Calculated properties

1. gas-phase ion-pair dissociation e⁻ + MgI(NH2) → Mg(NH2)⁺ + I⁻ + e⁻: PBE0-D3(BJ)//ωB97X-D3(BJ) (remark: not checked against measurements) thermochemical onset at 0 K 7.68 eV
2. formation of GeH4 and GeH(OH)(SiH3)2 from H2O and GeH(GeH3)(SiH3)2 in aqueous solution, undissociated molecules at 1 mol/L in pure water, no explicit solvent: r²SCAN-D4/SMD//B3LYP-D4 (remark: checked against only a few measurements) Gibbs free energy change for the reaction at 25 °C 21.9 kJ mol⁻¹
3. gas-phase reaction RuCp(allyl)(CO) → Ru(allyl)(CO) + Cp: PBE0-D3(BJ) (remark: not checked against measurements) bond dissociation enthalpy, ΔH_298 415.6 kJ mol⁻¹, molar reaction entropy Δ_rS_m at 298 K and 1 bar 227 J/(mol K)
4. a-InGaZnO4 (6.9 OH/nm²), C atom (in CH3; bonded to 3 H, and to Ga of the surface) of reacted GaMe3 (split into C2H6Ga (on O) and CH3 (on Ga)), coverage 0.86 per nm²: PBEsol ΔSCF on r²SCAN+rVV10 geometries (remark: its lab check passed, but had no case like this; one small patch, and a learned potential made the glass; the surface is metastable, as it has a lower form; other products may be lower) C 1s XPS binding energy referred to the vacuum level of the surface before adsorption and calibrated to a single measured peak 288.42 eV
5. beta-Si3N4 (0001) with 6.0 OH and 6.0 NH groups per nm², reaction Mo(CO)6 → Mo(CO)5* + CO, 1.50 nm² cell: ωB97M-V//r²SCAN+rVV10 (remark: not checked against measurements; the slab has a lower form) reaction energy to the adsorbed products, relative to the separated reactants 0.26 eV, reaction energy to the fully separated products, referenced to the separated reactants 0.41 eV, by-product desorption energy 0.15 eV
6. isolated neutral Cu–Y atom pair, lowest electronic state found, relative to the separate atoms: scalar-relativistic Hartree-Fock (remark: not checked against measurements) interatomic potential energy U(r) at r = 0.6 Å 1015.4 eV, interatomic potential energy U(r) at r = 0.7 Å 552.1 eV, interatomic potential energy U(r) at r = 0.8 Å 312.1 eV, interatomic potential energy U(r) at r = 0.9 Å 185.8 eV, interatomic potential energy U(r) at r = 1 Å 115.2 eV, interatomic potential energy U(r) at r = 1.1 Å 73.22 eV
7. H impurity in a Σ3 [1-10](112) symmetric tilt boundary of FCC Cu, 1.6 solute atoms per nm²: DFT-PBEsol (remark: the same calculation in r2SCAN missed its lab check) energy change on moving the solute from its most stable bulk Cu site to the most stable segregation site (negative if bound) -0.06 eV
8. N vacancy near the pseudomorphic Al0.25Ga0.75N/GaN(0001) interface, 3.6 Å into the GaN from interface 2, the N face, (000-1), of GaN against Al0.25Ga0.75N, at a site bonded to 4 Ga: DFT-HSE06 (remark: one site in one model; this method missed its lab check) +1/0 CTL relative to the Al0.25Ga0.75N VBM 3.26 eV, (+1/0) charge transition level below the CBM of Al0.25Ga0.75N 0.46 eV, 0/-1 CTL relative to the GaN VBM 3.15 eV, (0/-1) charge transition level below the CBM of GaN 0.06 eV, 0/-1 CTL relative to the Al0.25Ga0.75N VBM 3.33 eV, (0/-1) charge transition level below the CBM of Al0.25Ga0.75N 0.39 eV
9. the reaction SiBr3I* → SiBr3* + I* on Si-terminated hexagonal MoSi2(10-11): harmonic transition-state theory on optB88-vdW//rev-vdW-DF2 (remark: the same calculation in rev-vdW-DF2 missed its lab check on barriers; the surface itself rearranges) log10(k1/s⁻¹), forward step, T = 200 °C 10.2, log10(k1/s⁻¹), forward step, T = 300 °C 10.6, log10(k1/s⁻¹), forward step, T = 400 °C 10.9, common logarithm of the rate constant of the back reaction in s⁻¹ per site, at 300 °C and unit coverages 0.6, common logarithm of the reaction probability per molecule striking the surface from the gas at 300 °C -0.8
10. amorphous In-Ga-Zn oxide (In:Ga:Zn = 1:2:1), metal atom (of those within 4 Å) whose 1s level changes most at an O vacancy (charge +2): r²SCAN ΔSCF (remark: not checked against measurements; a learned potential made the glass; without the cell's charged background, about 0.2 eV higher per unit of positive charge; some sites include a lasting rearrangement of the glass) Zn 2p binding energy minus its mean value in the defect-free film (averaged over 5 Zn sites) 0.50 eV, minimum Zn 2p core-level binding-energy shift over 5 Zn sites (relative to the Zn mean in the defect-free film) -0.25 eV, Zn 2p core-level shift (CLS) from the mean Zn 2p BE of the defect-free film, maximum across the 5 sites that are Zn 0.91 eV
11. surface of dried amorphous SiO2, with exposed Si atoms under strain and 1.4 free OH per square nanometre, C atom (bonded to 3 H and Si; one of 3 alike) of intact adsorbed trimethyl(pyrrolidino)silane, coverage 0.69 per nm²: PBEsol ΔSCF on r²SCAN+rVV10 geometries (remark: not checked against measurements; one small patch, and a learned potential made the glass; the surface is metastable, as it has a lower form) core-level C 1s binding-energy shift (relative to C bonded to 3 H and Si in gaseous SiMe3(NC4H8)) 0.82 eV
12. nitrided SiO2 on Si0.75Ge0.25(110) strained to Si, mean line of the regular Si atoms inside the amorphous SiO2 in a stack: HSE06 ΔSCF (remark: one small model of the interface; includes this model's interface dipole) Si 2p core-level energy below the Si0.75Ge0.25 valence band maximum, with one-point calibration to experiment 103.30 eV
13. ZnTe, Zr_Zn: r²SCAN+rVV10 (remark: the spin is unsure) on-site magnetic moment of Zr in the -1 charge state, integrated over the PAW sphere 1.33 μ_B
14. CHNH2_ads → CHNH_ads + H_ads on silicon-terminated Mo3Si(110): rev-vdW-DF2 (remark: this method missed its lab check) intrinsic activation energy of the surface step, from the adsorbed reactant 1.18 eV
15. am-Ga2O3, O atom (bonded to 3 Ga at 1.81 to 1.99 Å), defect-free, quenched sample 3: LAK on r²SCAN geometries (remark: such values missed their lab check; a learned potential made the glass) electric quadrupole coupling constant C_Q of the O-17 nucleus 6.31 MHz
16. clean Mo(110), reaction [C2H5O]* + Ru(tmm)(CO)3 → [C2H5O]Ru(tmm)(CO)2* + CO (Ru(tmm)(CO)3 = tricarbonyl(trimethylenemethane)ruthenium) at a full inhibitor layer of ethanol (bound by EtOH → C2H5O* + ½ H2; 5.9 per nm²), 1.54 nm² cell, gas at 10 Pa: transition-state theory on r²SCAN+rVV10 (remark: not checked against measurements; from a constrained structure, not a true saddle; the final products' energy is unknown; with estimated vibrations) log10 of the net turnover frequency in s⁻¹ at 150 °C, neglecting competing reactions -29.4, log10 of the net turnover frequency in s⁻¹ at 250 °C, neglecting competing reactions -24.4, log10 of the net turnover frequency in s⁻¹ at 350 °C, neglecting competing reactions -20.9
17. gaseous tris(dimethylamino)silane (SiH(NMe2)3), N atom (bonded to 2 C and Si; one of 3 alike), isolated molecule: r²SCAN+rVV10 d(N–C) 1.45 Å, d(N–Si) 1.71 Å
18. gas-phase dissociative electron attachment e⁻ + MoCl5(NHMe2) → MoCl5⁻ + HNMe2: r²SCAN-D4//ωB97X-D3(BJ) (remark: not checked against measurements) thermochemical onset at 0 K -2.76 eV
19. monoclinic ZrO2, Ge_Zr-N_O complex, charge -1, on the O site with 4 Zr at 2.15 to 2.27 Å, atom: Zr with 6 O at 2.06 to 2.28 Å and 1 N at 2.26 Å, 2.3 Å from the defect: DFT-r2SCAN net Bader charge on Zr in the ground state 2.63 e, Zr Bader charge variation ΔQ with respect to the perfect lattice -0.04 e
20. GaN, Sb_Ga, charge +1, spin 1/2, about C3v symmetry, nucleus: Ga with 4 N at 1.93 to 1.97 Å, 5.16 Å from the atom with the most spin, mean of 3 alike: DD-PBE0 on HSE06 geometries (remark: the isotropic part lacks core polarization) isotropic hf interaction constant a of ⁶⁹Ga 3.83 MHz, Ga-69 dipolar hyperfine constant A_dip (A∥ = A_iso + 2A_dip) 2.35 MHz
21. breaking of the In-N bond in a cluster model of InN, In(OH)2(H2O)-NHIn(OH)2(H2O), on reaction with F⁻ in the aqueous phase, 3 further explicit waters, etchant at 1 mol/L, a path on which the metal first binds the new group: ωB97M-V/SMD//B3LYP-D4 (remark: this method missed its lab check; the change with temperature is unreliable; the metal has fewer neighbors than in many solids, so may react far more easily than its film; the metal may hold too few waters; ωB97M-V's barriers on metals are below measured ones; forms with a further bridge, which can be much lower, were left out) Gibbs free energy barrier at 80 °C (largest rise from the reactants or any preceding minimum) 71.8 kJ mol⁻¹, log10 of the Eyring rate constant per bond (s⁻¹) at 80 °C and 1 M etchant 2.2
22. gas-phase EI fragmentation CrOBr3 + e⁻ → [CrOBr2]⁺ + Br + 2e⁻: PBE0-D3(BJ)//ωB97X-D3(BJ) (remark: not checked against measurements) thermochemical onset at 0 K 11.75 eV
23. t-PbTiO3(001) (space group P4mm) between Co-terminated CoAl(001) electrodes in short circuit, 17 cation planes thick, ending in TiO2, CsCl-type CoAl strained to fit the film, abrupt single-domain model: LDA on r²SCAN+rVV10 geometries (remark: the same calculation in r2SCAN+rVV10 missed its lab check; carriers spilled into the film in r2SCAN+rVV10, so barriers and fields reflect a pinned band edge, not the interface; includes any change in the interface's bonding) change in the interfacial barrier EC − EF on ferroelectric switching (P away from minus toward the electrode) 0.96 eV
24. adsorbate-free cubic-phase TaN(100) with structural distortion, N atom (bonded to H and 2 Si, and to Ta of the surface) of intact adsorbed SiMe3(NHSiMe3), coverage 0.65 per nm²: PBEsol ΔSCF on r²SCAN+rVV10 geometries (remark: its lab check passed, but had no case like this; the thin slab distorts; the surface is metastable, as it has a lower form; the slab is probably too thin, so it may be 0.4 eV off; at best metastable, as a reacted form is lower; the hole is probably overscreened in this small cell) Fermi-referenced N 1s XPS binding energy calibrated to a single measured peak 399.70 eV, N 1s binding energy shift relative to the substrate peak 1.07 eV
25. clean Ir(111), Si atom (in H3NSi3; bonded to H and N, and to 3 Ir of the surface) of reacted trisilylamine (split into H3NSi3 (on Ir) and 6 × H (on Ir)), coverage 0.98 per nm²: r²SCAN ΔSCF on r²SCAN+rVV10 geometries (remark: its lab check passed, but had no case like this; other products may be lower) Fermi-referenced Si 2p3/2 XPS binding energy calibrated to a single measured peak 100.19 eV
26. 2-atom Ta cluster on Ru(0001), with a full layer of H in fcc hollows, lowest form found, including any reaction with the surface: DFT-PBEsol (remark: the same calculation in r2SCAN+rVV10 missed its lab check; it reacts with the surface, and a lower structure may well be missing) binding energy per atom relative to isolated adatoms (positive = bound) 0.61 eV, excess energy per atom relative to the bulk metal 1.16 eV, Eb = (E_slab + n E_atom − E_cluster/slab)/n 7.77 eV
27. Si DB with Si_2O backbonding near the HfO2/Si(001) interface, 0.4 Å into the Si from interface 1, the upper (001) face of Si against HfO2, total charge 0, reaction: Si• + H2O → Si-OH + H: LC-ωPBE + transition-state theory with a kT/h prefactor (remark: one path at one site in one model; the released atom ends up bonded, not free; an end point may not be fully relaxed; more than one step, with one saddle converged; not checked against measurements) log10 of the reverse-reaction rate per second with zero-point vibrational energy correction, 125 °C 3.7, log10 of the reverse-reaction rate per second with zero-point vibrational energy correction, 400 °C 7.7
28. elementary step cyclo[C(O)CCHCH2CCHCHCH2]* → cyclo[C(O)CCHCHCCHCHCH2]* + H* on the Rh(211) surface: r²SCAN+rVV10//rev-vdW-DF2 (remark: the same calculation in rev-vdW-DF2 missed its lab check; the slab's lower magnetic state isn't used) intrinsic activation energy of the surface step, from the adsorbed reactant 0.60 eV
29. an isolated pair of neutral Rb and Pt atoms, lowest electronic state found, classical scattering by the repulsive part of the potential, by centre-of-mass energy: scalar-relativistic MP2 (remark: not checked against measurements) transport cross-section σtr at E = 100 eV 4.98 Å², transport cross-section σtr at E = 300 eV 3.30 Å², transport cross-section σtr at E = 1000 eV 1.91 Å², transport cross-section σtr at E = 3000 eV 1.05 Å²
30. amorphous HfO2 with 6.7 OH per nm², surface Hf atom (bonded to 6 O, and to O of the adsorbate; 3.2 Å below the adsorbate-free surface's top heavy atom) beside intact adsorbed SiMe3(OEt), coverage 0.84 per nm²: r²SCAN ΔSCF on r²SCAN+rVV10 geometries (remark: its lab check passed, but had no case like this; one small patch, and a learned potential made the glass; less sure for a transition metal in a compound) Hf 4f7/2 binding energy shift relative to the substrate peak 0.33 eV, Hf 4f7/2 CLS in the initial-state approximation, relative to the substrate peak 0.26 eV, screening component of the substrate-referenced hafnium 4f7/2 binding-energy shift 0.07 eV
31. LiRuGa2 in Fm-3m: DFT-r2SCAN (remark: not checked against measurements) Drude plasma frequency squared, (ħω_p,D)² 45.1 eV²
32. clean W(110), reaction Mo(NMe2)4 → Mo(NMe2)3* + NMe2* (Mo(NMe2)4 = tetrakis(dimethylamido)molybdenum) at a full inhibitor layer of aniline (bound by aniline → C6H6N* + ½ H2; 2.0 per nm²), 1.48 nm² cell, gas at 10 Pa: transition-state theory on optB88-vdW//r²SCAN+rVV10 (remark: not checked against measurements; a product has no bond to the surface, and might desorb; its electronic state is in doubt; the product can fall back, so it assumes a further step that takes 1 s; with estimated vibrations) log10 of the net turnover frequency in s⁻¹ at 150 °C, neglecting competing reactions -19.6, log10 of the net turnover frequency in s⁻¹ at 250 °C, neglecting competing reactions -17.7, log10 of the net turnover frequency in s⁻¹ at 350 °C, neglecting competing reactions -17.6